## KIrTe2 (P63/mmc)
MACE-MPA-0+D3(BJ) (machine-learned potential) results
bulk modulus: 51 GPa

## Ba4As (Pm-3m, No. 221)
DFT (PBEsol) results
bulk modulus: 17 GPa

## CdPb2S3 (Immm)
MACE-MPA-0 (machine-learned potential) results
bulk modulus: 52 GPa

## LiYAuGa (F-43m)
HSE06 hybrid DFT results
bulk modulus: 65 GPa